Computed values

[AM05] Ni5Pd3 in Pm, #6, ε_biax = +1.2% in the (001) plane: average DOS within approximately ±0.2 eV of the Fermi level = 2.001 states/eV per atom, electron spin polarization in an energy window around E_F = -80.58 %, highest spin magnetic moment among all atomic sites = 0.762 μ_B
[DFT (LDA)] Al2ScYN4 in P2/m, #10, ε_biax = -0.5% in the (001) plane: lowest zone-center optical phonon frequency (negative if imaginary) = 127.9 cm^-1
[DFT-PBEsol] MnGa2O4 in Fd-3m, +3% uniaxial strain along [110]: highest spin magnetic moment among all atomic sites = 4.341 μ_B, energy difference ΔE with respect to the unstrained lattice = 4.983 meV atom⁻¹, axial stress under uniaxial loading (tensile positive) = 5.098 GPa; vs experimental value: MnGa2O4 (spinel, Fd-3m): ordered moment 3.6 μB (for Mn, Mn2+ on tetrahedral A sites, neutron diffraction)
[MACE-MPA-0 (machine-learned potential)] Fe3PdPtNi in P3m1: lowest zone-center optical phonon frequency (negative if imaginary) = 83.23 cm^-1
[DFT-PBEsol] niobium hemicarbide (Nb2C) in P-3m1, #164: crystallographic density D_x = 7.939 g/cm^3, average distance from each atom to its closest neighbor = 2.180 Å, unit-cell parameter a = 3.108 Å, c = 4.946 Å, ⟨d⟩ from the Nb site to its 3 NNs = 2.180 Å; vs experimental value: density 7.85 g/cm³ (Mo2C type, x-ray), a = 3.128, c = 4.974 Å (Mo2C type, pseudohexagonal)
[DFT (r2SCAN)] Na4Cl3Br in I4/mmm, #139, ε_biax = +0.75% in the (100) plane: calculated minimum direct band gap = 5.450 eV
[MACE-MPA-0 (machine-learned potential)] cristobalite-like boron orthophosphate: enthalpy of formation = -2.48 eV atom⁻¹
[DFT-PBEsol] MoSeTe, atomically thin sheet, biaxial in-plane strain ε = +1.2%: valence band maximum below the vacuum level = 5.13 eV